Simulation summary

## amorphous SiO2 with 4.1 OH per 100 Å² of surface, inhibitor layer of FC6H4NH2 (bound by FC6H4NH2 + OH* → C6H5NF* + H2O), 1.45 nm² of surface per supercell
ωB97M-V//r2SCAN+rVV10 results
remark: r2SCAN+rVV10 missed its lab check on layers' densities and losses; one patch of a glass that a learned potential made; the full layer is unfavourable at 200 °C and 100 Pa; the slab has a lower form; this layer may not form
saturation coverage (until sites run out or further molecules gain over 0.6 eV less than the first): 3.4 molecules per nm²

## clean Mo(110), inhibitor layer of butyltrihydroxysilane (bound by Si(nBu)(OH)3 → SiC4H11O3* + ½ H2), 1.54 nm² of surface per supercell
r2SCAN+rVV10 results
remark: this method missed its lab check on layers' densities and losses; its electronic state is in doubt
saturation coverage (until sites run out or further molecules gain over 1.7 eV less than the first): 5.2 molecules per nm²

## clean Ru(0001), inhibitor layer of iodoethane (bound by EtI → C2H4* + I* + ½ H2), 1.57 nm² of surface per supercell
optB88-vdW//r2SCAN+rVV10 results
remark: r2SCAN+rVV10 missed its lab check on layers' densities and losses; the first product reacted further
saturation coverage (until sites run out or further molecules gain over 1.9 eV less than the first): 2.5 molecules per nm²